First-principles data

amorphous In-Zn mixed oxide with a molar In-to-Zn ratio of 5:1, O atom (neighbours In at 2.13 Å (which has 5 O), In at 2.13 Å (6 O), In at 2.17 Å (4 O), Zn at 2.21 Å (5 O); 2.9 Å from the defect) at an O vacancy with one H 2.3 Å away (charge 0; as H on metal; the missing O was bonded to 3 In; the metals nearest to the vacant site are In at 1.9 Å, In at 2.1 Å, In at 2.2 Å, In at 2.9 Å and In at 3.3 Å) by LAK on r2SCAN geometries (remark: not checked against measurements; a learned potential made the glass; it may ionize in a larger cell; this form is never the stable one in HSE06) → isotropic hyperfine interaction constant of the ¹⁷O nucleus -43.0 MHz, ¹⁷O hyperfine tensor eigenvalue closest to zero -34.3 MHz, ¹⁷O hyperfine principal value (intermediate in magnitude) -34.6 MHz, principal ¹⁷O hyperfine coupling constant of largest magnitude -60.0 MHz
amorphous Ga-Zn mixed oxide with a molar Ga-to-Zn ratio of 5:1, O atom (neighbours Ga at 1.87 Å (which has 3 O), Ga at 1.90 Å (5 O), Zn at 1.94 Å (3 O); 2.88 Å from the defect) at an O vacancy with one H 2.9 Å away (charge 0; as H on metal; the missing O was bonded to 3 Ga; the metals nearest to the vacant site are Ga at 1.7 Å, Ga at 1.8 Å, Ga at 2.2 Å, Ga at 3.4 Å and Ga at 3.4 Å) by HSE06 on r2SCAN geometries (remark: not checked against measurements; a learned potential made the glass; this form is never the stable one in HSE06) → isotropic hyperfine interaction constant of the ¹⁷O nucleus -69.0 MHz, ¹⁷O hyperfine tensor eigenvalue closest to zero -54.0 MHz, ¹⁷O hyperfine principal value (intermediate in magnitude) -55.0 MHz, principal ¹⁷O hyperfine coupling constant of largest magnitude -99.0 MHz
amorphous InGaZnO4 of low density (4.75 g/cm³), O atom (neighbours Zn at 1.89 Å (which has 3 O), Zn at 1.89 Å (4 O), In at 2.11 Å (4 O); 4.36 Å from the defect) at an O vacancy holding one H (charge 0; as H on metal; the missing O was bonded to 3 In; nearest metals In at 2.2 Å, In at 2.3 Å, In at 2.4 Å, Zn at 3.2 Å and In at 3.7 Å) by r2SCAN (remark: not checked against measurements; a learned potential made the glass; it may ionize in a larger cell; this form is never the stable one in HSE06) → isotropic hyperfine interaction constant of the ¹⁷O nucleus -33.9 MHz, ¹⁷O hyperfine tensor eigenvalue closest to zero -26.6 MHz, ¹⁷O hyperfine principal value (intermediate in magnitude) -26.8 MHz, principal ¹⁷O hyperfine coupling constant of largest magnitude -48.2 MHz
amorphous Ga-Zn mixed oxide with a molar Ga-to-Zn ratio of 1:1, O atom (neighbours Ga at 1.85 Å (which has 4 O), Zn at 1.94 Å (4 O), Zn at 1.98 Å (4 O), Zn at 2.27 Å (3 O); 4.71 Å from the defect) at an O vacancy holding one H (charge 0; as H on metal; the missing O was bonded to 1 Ga and 3 Zn; nearest metals Zn at 1.9 Å, Zn at 2.1 Å, Ga at 2.1 Å, Zn at 3.0 Å and Ga at 3.3 Å) by HSE06 on r2SCAN geometries (remark: not checked against measurements; a learned potential made the glass; the structure isn't a minimum in HSE06; it may ionize in a larger cell; this form is never the stable one in HSE06) → isotropic hyperfine interaction constant of the ¹⁷O nucleus -126 MHz, ¹⁷O hyperfine tensor eigenvalue closest to zero -118 MHz, ¹⁷O hyperfine principal value (intermediate in magnitude) -118 MHz, principal ¹⁷O hyperfine coupling constant of largest magnitude -141 MHz
amorphous In-Zn oxide (In:Zn = 1:1), O atom (neighbours Zn at 1.87 Å (which has 2 O), Zn at 1.92 Å (4 O), In at 2.11 Å (6 O); 3.26 Å from the defect) at an O vacancy holding one H (charge 0; as H on metal; the missing O was bonded to 1 In and 2 Zn; nearest metals Zn at 1.8 Å, Zn at 1.9 Å, In at 2.7 Å, Zn at 3.2 Å and Zn at 3.7 Å) by HSE06 on r2SCAN geometries (remark: not checked against measurements; a learned potential made the glass; this form is never the stable one in HSE06) → isotropic hyperfine interaction constant of the ¹⁷O nucleus -18.1 MHz, ¹⁷O hyperfine tensor eigenvalue closest to zero -10.9 MHz, ¹⁷O hyperfine principal value (intermediate in magnitude) -10.9 MHz, principal ¹⁷O hyperfine coupling constant of largest magnitude -32.5 MHz
amorphous In-Ga-Zn oxide (In:Ga:Zn = 4:2:3), O atom (neighbours Zn at 1.89 Å (which has 4 O), In at 2.20 Å (3 O), In at 2.21 Å (6 O), In at 2.25 Å (6 O); 3.64 Å from the defect) at an O vacancy holding one H (charge 0; as H on metal; the missing O was bonded to 2 In and 1 Zn; nearest metals Zn at 1.9 Å, In at 1.9 Å, In at 2.9 Å, In at 2.9 Å and Ga at 3.2 Å) by LAK on r2SCAN geometries (remark: not checked against measurements; a learned potential made the glass; this form is never the stable one in HSE06) → isotropic hyperfine interaction constant of the ¹⁷O nucleus -53.5 MHz, ¹⁷O hyperfine tensor eigenvalue closest to zero -39.1 MHz, ¹⁷O hyperfine principal value (intermediate in magnitude) -39.3 MHz, principal ¹⁷O hyperfine coupling constant of largest magnitude -82.1 MHz